With MACE-MPA-0+D3(BJ) (machine-learned potential), we obtain for ZnCa3N2O (space group P4/mmm) a bulk modulus of 85 GPa.
Calculations on NiSbTe (space group Pmn21) with PBEsol yield a bulk modulus of 95 GPa.